{"compound": "InGa4N2Sb3", "space_group": "R3m", "method": "PBEsol", "calculated band-gap energy [eV]": 0.0}
{"compound": "WMoSeTe3", "space_group": "P3m1", "method": "HSE06@PBE", "calculated band-gap energy [eV]": 1.0}